Calculated properties

Formula, System, Functional, Remark, ¹⁷O Fermi contact term [MHz], Principal ¹⁷O HFCC (smallest in magnitude) [MHz], Principal ¹⁷O hyperfine coupling constant of intermediate magnitude [MHz], Oxygen-17 principal hyperfine parameter A of largest magnitude [MHz]
amorphous Ga-Zn oxide (Ga:Zn = 2:1), "O atom (neighbours Ga at 1.87 Å (which has 4 O), Zn at 2.02 Å (3 O), Zn at 2.10 Å (4 O), Ga at 2.31 Å (4 O); 2.75 Å from the defect) at an O vacancy holding one H (charge 0; as H on metal; the missing O was bonded to 2 Ga and 1 Zn; nearest metals Zn at 1.7 Å, Ga at 1.8 Å, Ga at 2.2 Å, Zn at 3.8 Å and Zn at 3.8 Å)", LAK on r2SCAN geometries, not checked against measurements; a learned potential made the glass; the structure isn't a minimum in HSE06; it may ionize in a larger cell; this form is never the stable one in HSE06, -113, -105, -106, -129